First-principles data

Within DD-PBE0 on HSE06 geometries, Ga on In's site next to Mo on In's site in bixbyite In2O3 (Ia-3) (charge +1, spin 1, on the In site with 6 O at a mean 2.18 Å and the In site with 6 O at a mean 2.19 Å, about C1 symmetry, nucleus: In with 6 O at 2.13 to 2.27 Å, 3.33 Å from the atom with the most spin) is found to have a ¹¹⁵In nuclear quadrupole coupling constant of -120 MHz and a Voronoi atomic spin population ρ of 0.007 electrons.